[r2SCAN] Li2SrCu2As2 (space group R-3m): enthalpy of formation = -0.76 eV per atom